tetragonal LaVO<sub>4</sub>, point defect H<sub>i</sub> by DD-RSH-CAM → transition level ε(+1/0) measured from the VBM 3.27 eV, transition level ε(+1/0) measured down from the CBM 2.99 eV
La<sub>2</sub>Si<sub>2</sub>O<sub>7</sub> (C2/m), point defect O<sub>i</sub> by HSE06 (remark: further charges may be stable) → transition level ε(+2/+1) measured from the VBM 0.29 eV, transition level ε(+2/+1) measured down from the CBM 5.93 eV, transition level ε(+1/0) measured from the VBM 0.72 eV, transition level ε(+1/0) measured down from the CBM 5.51 eV, transition level ε(0/-2) measured from the VBM 3.01 eV, transition level ε(0/-2) measured down from the CBM 3.21 eV
Hf<sub>3</sub>SiO<sub>8</sub> (I-42m), point defect N<sub>O</sub>, site multiplicity 8, Wyckoff letter i, coordinates 0.2, 0.2, 0.42 by HSE06 → transition level ε(+3/+2) measured from the VBM 1.33 eV, transition level ε(+3/+2) measured down from the CBM 4.99 eV, transition level ε(0/-1) measured from the VBM 1.91 eV, transition level ε(0/-1) measured down from the CBM 4.41 eV
Ag2TeS3 (Cc), Sr on Ag's site, site 4a at 0.0 0.28 0.46 by HSE06 → transition level ε(+1/-1) measured from the VBM 1.56 eV, transition level ε(+1/-1) measured down from the CBM 0.71 eV